{"compound": "nitrided SiO₂ film on the polar 4H-SiC surfaces", "system": "C atom (bonded to 3 Si at 1.80 to 1.85 Å; 1.6 Å from the defect's centre; 0.9 Å into the 4H-SiC from the interface at the C face (000-1) of 4H-SiC) at interstitial H (charge -1; 0.5 Å into the amorphous SiO2 from the interface at the C face (000-1) of 4H-SiC) in a stack", "method": "PBEsol ΔSCF on HSE06 geometries", "remark": "atoms' shifts narrowly missed their lab check; one small model of the interface; its carriers may lie in a trap of the stack's own; the H stays a proton, with its electrons on the stack's own atoms", "C 1s chemical shift relative to the same atom in the absence of the defect [eV]": -3.54, "initial-state term of ΔEB(C 1s) relative to the same atom in the defect-free model [eV]": -3.36, "screening part of the defect-induced C 1s core-level shift (same atom, with vs. without the defect) [eV]": -0.18}
{"compound": "W(110) with one threefold-site O atom per two top-layer W atoms (2×1 periodicity)", "system": "C atom (in C3H9Si; bonded to 3 H and Si; one of 3 alike) of the adsorbed product of the step SiMe3(NMe2) → SiMe3* + NMe2*, surface coverage 0.88 nm⁻²", "method": "r2SCAN ΔSCF on r2SCAN+rVV10 geometries", "remark": "not checked against measurements; the product may have lower forms; the hole is probably overscreened in this small cell", "core-level C 1s binding-energy shift (relative to C bonded to 3 H and Si in gaseous SiMe3(NMe2), after adding the adsorbate-free surface's work function) [eV]": -0.21, "screening part of the carbon 1s core-level shift measured from C with 3 H and one Si as bonded neighbours in SiMe3(NMe2) vapour (aligned to the vacuum level by adding the adsorbate-free work function) [eV]": -1.56}
{"compound": "clean NiSi(010) surface (indexed in Pnma with b as the shortest axis)", "system": "C atom (in C2H6Pt; bonded to 3 H and Pt) of reacted Pt(MeCp)Me3 (split into C2H6Pt (on Ni and Si), C6H7 (on Ni and Si) and CH3 (on Si)), surface coverage 0.89 nm⁻²", "method": "r2SCAN ΔSCF on r2SCAN+rVV10 geometries", "remark": "not checked against measurements; the thin slab distorts; the surface is metastable, as it has a lower form; other products may be lower", "C 1s XPS chemical shift vs. C bonded to 3 H and Pt in gas-phase (MeCp)PtMe3 (adsorbate-free surface work function added) [eV]": -1.14, "initial-state part of the C 1s shift (relative to C bonded to 3 H and Pt in gaseous Pt(MeCp)Me3, after adding the adsorbate-free surface's work function) [eV]": 0.84, "final-state (screening) part of the C 1s shift (relative to C bonded to 3 H and Pt in gaseous Pt(MeCp)Me3, after adding the adsorbate-free surface's work function) [eV]": -1.98}
{"compound": "bare Cu2O(111)", "system": "C atom (in C2H5; bonded to 2 H and C, and to O of the surface) of reacted GaEt3 (split into C4H10Ga (on O) and C2H5CuO (with CuO from the slab, with no bond to the surface)), coverage 0.81 per nm²", "method": "r2SCAN ΔSCF on r2SCAN+rVV10 geometries", "remark": "not checked against measurements; another termination may be more stable; the surface is metastable, as it has a lower form; includes a rearrangement of the slab; other products may be lower", "C 1s binding energy shift referenced to C bonded to 2 H, C and Ga in gaseous triethylgallium [eV]": 1.50, "initial-state C 1s shift relative to C bonded to 2 H, C and Ga in triethylgallium vapour [eV]": 2.59, "final-state (screening) part of the C 1s shift (relative to C bonded to 2 H, C and Ga in gaseous GaEt3) [eV]": -1.09}
{"compound": "hydroxylated m-ZrO₂(1̄11) at a bridging OH coverage of 4.5 nm⁻²", "system": "C atom (bonded to H and 2 C, and to Zr of the surface) of intact adsorbed MgCp2, surface coverage 0.75 nm⁻²", "method": "PBEsol ΔSCF on r2SCAN+rVV10 geometries", "remark": "not checked against measurements; partly dissociated, with a bond stretched by over 18%; a bond of the surface opens", "ΔEB(C 1s) relative to C bound to H, 2 C and Mg in the free Mg(C5H5)2 molecule [eV]": -1.94}
{"compound": "O-covered Ir(111) (0.25 ML, fcc sites, 2×2)", "system": "C atom (in CO; bonded to O, and to O and Ir of the surface) of reacted dicobalt hexacarbonyl tert-butylacetylene (split into C10H10Co2O4 (on Ir), CO (on Ir and O) and CO2 (with O from the slab, with no bond to the surface)), surface coverage 0.98 nm⁻²", "method": "r2SCAN ΔSCF on r2SCAN+rVV10 geometries", "remark": "not checked against measurements; other products may be lower", "core-level C 1s binding-energy shift (relative to C bonded to O and Co in gaseous CCTBA, a mean over 6 such atoms, after adding the adsorbate-free surface's work function) [eV]": -1.32, "initial-state part of the C 1s shift (relative to C bonded to O and Co in gaseous CCTBA, a mean over 6 such atoms, after adding the adsorbate-free surface's work function) [eV]": 0.99, "final-state (screening) part of the C 1s shift (relative to C bonded to O and Co in gaseous CCTBA, a mean over 6 such atoms, after adding the adsorbate-free surface's work function) [eV]": -2.31}
{"compound": "4H-SiC", "space_group": "P63mc", "system": "Ga on Si's site next to a vacancy of C, 4H polytype, charge -1, on the C site with 4 Si at 1.89 Å and the Si site with 4 C at 1.89 to 1.90 Å, atom: C with 3 Si at 1.85 to 1.89 Å and 1 Ga at 2.08 Å, 2.1 Å from the defect", "method": "HSE06 ΔSCF on r2SCAN geometries", "remark": "such values missed their lab check", "carbon 1s core-electron binding energy minus its value at the same site in the defect-free lattice [eV]": -0.66, "C 1s binding energy minus its site-averaged value in the defect-free lattice [eV]": -0.64}
{"compound": "bare TiN (100) substrate", "system": "C atom (bonded to 3 H and Zn; one of 2 alike) of intact adsorbed ZnMe2, surface coverage 0.86 nm⁻²", "method": "RPBE ΔSCF on r2SCAN+rVV10 geometries", "remark": "not checked against measurements; the hole is probably overscreened in this small cell", "ΔBE C 1s + φ (ref. C bonded to 3 H and Zn in gaseous ZnMe2, φ of the adsorbate-free surface) [eV]": -2.48}
{"compound": "Ru(0001), with a quarter layer of O in hcp hollows (2×2)", "system": "C atom (bonded to H and 2 C, and to Ru of the surface; one of 2 alike) of intact adsorbed Pt(MeCp)Me3, coverage 0.99 per nm²", "method": "RPBE ΔSCF on r2SCAN+rVV10 geometries", "remark": "not checked against measurements; partly dissociated, with a bond stretched by over 18%", "core-level C 1s binding-energy shift (relative to C bonded to H, 2 C and Pt in gaseous Pt(MeCp)Me3, a mean over 2 such atoms, after adding the adsorbate-free surface's work function) [eV]": -1.59}
{"compound": "fluorinated bixbyite In₂O₃(111) surface (3.4 bridging F/nm²)", "system": "C atom (in C3H9Si; bonded to 3 H and Si; one of 3 alike) of reacted SiMe3Cl (split into C3H9FSi (with F from the slab, with no bond to the surface) and Cl (on In)), surface coverage 0.56 nm⁻²", "method": "HSE06 ΔSCF on r2SCAN+rVV10 geometries", "remark": "not checked against measurements; other products may be lower", "C 1s core-level shift with respect to C bound to 3 H and Si in gaseous trimethylchlorosilane [eV]": -0.28}
{"compound": "OH-terminated amorphous HfO₂ (6.7 OH nm⁻²)", "system": "C atom (bonded to N and 2 C; one of 2 alike) of intact adsorbed benzotriazole, surface coverage 0.84 nm⁻²", "method": "r2SCAN ΔSCF on r2SCAN+rVV10 geometries", "remark": "not checked against measurements; one small patch, and a learned potential made the glass", "core-level C 1s binding-energy shift (relative to C bonded to N and 2 C in gaseous benzotriazole, a mean over 2 such atoms) [eV]": -0.84, "initial-state part of the C 1s shift (relative to C bonded to N and 2 C in gaseous benzotriazole, a mean over 2 such atoms) [eV]": 0.35, "final-state (screening) part of the C 1s shift (relative to C bonded to N and 2 C in gaseous benzotriazole, a mean over 2 such atoms) [eV]": -1.19}
{"compound": "O-covered Pt(111) (0.25 ML, fcc sites, 2×2)", "system": "C atom (in C8H10O2Ru; bonded to 2 H, C and Ru; one of 2 alike) of the adsorbed product of the step Ru(dmbd)(CO)3 → Ru(dmbd)(CO)2* + CO* (dmbd = 2,3-dimethylbutadiene), surface coverage 0.94 nm⁻²", "method": "RPBE ΔSCF on r2SCAN+rVV10 geometries", "remark": "not checked against measurements; the program warned about the relaxation's electronic state; the product may have lower forms", "core-level C 1s binding-energy shift (relative to C bonded to 2 H, C and Ru in gaseous Ru(dmbd)(CO)3, after adding the adsorbate-free surface's work function) [eV]": -0.37}
{"compound": "clean, distorted cubic TaN(100) surface", "system": "C atom (bonded to H and 2 C; C-C 1.37 to 1.46 Å) of intact adsorbed Pt(MeCp)Me3, surface coverage 0.65 nm⁻²", "method": "PBEsol ΔSCF on r2SCAN+rVV10 geometries", "remark": "not checked against measurements; the thin slab distorts; the surface is metastable, as it has a lower form; partly dissociated, with a bond stretched by over 18%; the slab is probably too thin, so it may be 0.4 eV off", "core-level C 1s binding-energy shift (relative to C bonded to H, 2 C and Pt in gaseous Pt(MeCp)Me3, 1.43, 1.43 and 2.33 Å from its heavy neighbours, after adding the adsorbate-free surface's work function) [eV]": -2.29}
{"compound": "surface of dried amorphous SiO₂, with exposed Si atoms under strain and 1.4 free OH per square nanometre", "system": "C atom (bonded to H, 2 C and Mo; one of 12 alike) of intact adsorbed Mo(C6H6)2, surface coverage 0.69 nm⁻²", "method": "PBEsol ΔSCF on r2SCAN+rVV10 geometries", "remark": "not checked against measurements; one small patch, and a learned potential made the glass; the surface is metastable, as it has a lower form", "core-level C 1s binding-energy shift (relative to C bonded to H, 2 C and Mo in gaseous Mo(C6H6)2) [eV]": 1.11}
{"compound": "OH-terminated amorphous Ta₂O₅ (4.7 OH nm⁻²)", "system": "C atom (in C2H5Al; bonded to 3 H and C) of the adsorbed product of the step O-H* + O-AlEt2* → (O)2AlEt* + C2H6 (earlier: AlEt3 monomer binds at O-H and loses Et as C2H6), surface coverage 0.79 nm⁻²", "method": "PBEsol ΔSCF on r2SCAN+rVV10 geometries", "remark": "not checked against measurements; one small patch, and a learned potential made the glass; the surface is metastable, as it has a lower form; the product may have lower forms", "C 1s binding energy shift relative to C bonded to 3 H and C in gas-phase AlEt3 [eV]": -1.30}
{"compound": "Si₃N₄(0001) (β phase, NH₂: 6.0 nm⁻², NH: 6.0 nm⁻²)", "system": "C atom (in C4H12N2Si; bonded to 3 H and N; one of 4 alike) of the adsorbed product of the step N-SiH(NMe2)2* + H → N-Si(NMe2)2* + H2 (earlier: SiH(NMe2)3 binds at N-H and loses NMe2 as HNMe2), surface coverage 0.67 nm⁻²", "method": "HSE06 ΔSCF on r2SCAN+rVV10 geometries", "remark": "not checked against measurements; the product may have lower forms", "ΔEB(C 1s) relative to gas-phase 3DMAS (C bound to 3 H and N) [eV]": -1.14}
{"compound": "hydroxyl-covered (0001) face of alpha-Al₂O₃ bearing 15.3 bridged OH groups per square nanometre", "system": "C atom (in a molecule with no bond to the surface; bonded to 3 H and C; one of 6 alike) of intact adsorbed 2,2,6,6-tetramethyl-3,5-heptanedione (enol), surface coverage 0.73 nm⁻²", "method": "PBEsol ΔSCF on r2SCAN+rVV10 geometries", "remark": "not checked against measurements", "core-level C 1s binding-energy shift (relative to C bonded to 3 H and C in gaseous Hthd, a mean over 6 such atoms) [eV]": -0.71}
{"compound": "hydroxylated (010) face of beta-Ga₂O₃ bearing 5.8 terminal and 5.8 bridging OH groups per square nanometer", "system": "C atom (in C5H7O2; bonded to O and 2 C; one of 2 alike) of reacted acetylacetone (enol) (split into C5H7O2 (on Ga) and H (on O)), surface coverage 0.73 nm⁻²", "method": "PBEsol ΔSCF on r2SCAN+rVV10 geometries", "remark": "not checked against measurements; other products may be lower", "core-electron binding-energy shift of C 1s relative to C bonded to O and 2 C in Hacac vapour, C–O 1.25 Å, C–C 1.43 to 1.50 Å [eV]": -0.86}
{"compound": "bare InAs (110) substrate", "system": "C atom (in C2H6Al; bonded to 3 H and Al; C-Al 1.98 Å) of the adsorbed product of the step AlMe3 → AlMe2* + Me*, surface coverage 0.64 nm⁻²", "method": "HSE06 ΔSCF on r2SCAN+rVV10 geometries", "remark": "not checked against measurements; the product may have lower forms", "chemical shift of the carbon 1s binding energy relative to carbon bound to 3 H and Al in vapour-phase trimethylaluminium [eV]": -1.17}
{"compound": "clean (100) surface of germanium with p(2×2) ordering of buckled dimers", "system": "C atom (bonded to 2 F and C, and to Ge of the surface; C-F 1.37 Å, C-C 1.50 Å, C-surface Ge 2.05 Å) of intact adsorbed hexafluorobutadiene, surface coverage 0.78 nm⁻²", "method": "PBEsol ΔSCF on r2SCAN+rVV10 geometries", "remark": "not checked against measurements", "C 1s core-level shift (CLS) from the line of C with bonds to 2 F and to C in gas-phase C₄F₆ [eV]": -2.92}
{"compound": "OH-terminated amorphous InGaZnO₄ (6.9 OH nm⁻²)", "system": "C atom (in C12H33N4Zr; bonded to 3 H and N; one of 4 alike) of reacted Zr(NEtMe)4 (turned into C12H33N4Zr (with H from the slab, on Ga and O)), surface coverage 0.43 nm⁻²", "method": "PBEsol ΔSCF on r2SCAN+rVV10 geometries", "remark": "not checked against measurements; one small patch, and a learned potential made the glass; the surface is metastable, as it has a lower form; other products may be lower", "C 1s core-level shift (CLS) vs. gas-phase Zr(NEtMe)4 C bonded to 3 H and N, mean of 4 alike atoms [eV]": -0.85}
{"compound": "gaseous chlorotrimethylsilane (SiMe3Cl)", "system": "C atom (bonded to 3 H and Si; one of 3 alike), free gas-phase molecule", "method": "CCSD(T) with a fixed core hole on r2SCAN+rVV10 geometries", "C 1s binding energy shift relative to C bonded to 4 H in gas-phase CH₄ [eV]": -0.70}
{"compound": "indium phosphide (InP)", "system": "substitutional C on the P site next to a vacant P site, charge 0, atom: C with 4 In at 2.18 to 2.26 Å, part of the defect", "method": "r2SCAN ΔSCF", "remark": "such values missed their lab check; one k-point can split like atoms by about 0.3 eV", "C 1s core-level binding energy shift relative to substitutional C on the P site in charge state -1 [eV]": 0.40, "initial-state contribution to the C 1s core-level shift relative to substitutional C on the P site in charge state -1 [eV]": 0.41, "final-state relaxation contribution to the C 1s BE shift (reference: C on the P sublattice at charge -1) [eV]": -0.01}
{"compound": "AlN(0001) surface with three F atoms per four surface Al atoms", "system": "C atom (bonded to 3 H, and to Al of the surface) of intact adsorbed InMe3, surface coverage 1.00 nm⁻²", "method": "PBEsol ΔSCF on r2SCAN+rVV10 geometries", "remark": "not checked against measurements; the slab has an unscreened polarization field; partly dissociated, with a bond stretched by over 18%; at best metastable, as a reacted form is lower; a bond of the surface opens", "ΔEB(C 1s) relative to gas-phase TMIn (C bound to 3 H and In) [eV]": -0.01}